Compound  Space group  Case  Method  Remark  Valence band maximum below the vacuum level [eV]  expt.
ZnTe  R-3m  sheet, 1 layer  HISS  -  5.8  ZnTe (phase not stated): ionisation energy = 5.76 eV (photothreshold)
InGa4P4As(010)  Cm, No. 8  3.9 Å thick film  HISS+SOC  -  6.2  -
In2Ga2S3Se  -  sheet  LAK  doubtful  6.6  -
Mg2Al2S2Se3  -  neutral missing Se atom (VSe) (6-fold site) in a sheet, supercell size: 36 atoms  r²SCAN  -  3.1  -
hafnium disulfide (HfS2)  Fd-3m, No. 227  (001) slab, 12.8 Å thick film  HLE17  -  7.3  -
VPt2S3Se3  Cm  sheet, 1 layer  HSE06+D3(BJ)  doubtful: this k-mesh is coarse for a metal  5.8  -
Cs2PbCl2Br2(100)  I4/mmm, No. 139  11.2 Å thick film  r²SCAN  -  5.7  -
Sr2BiI  -  (11-20) surface slab, thickness: approx. 10 Å, indexing: ordered cell, substitution: P for outermost Bi  HSE  -  3.6  -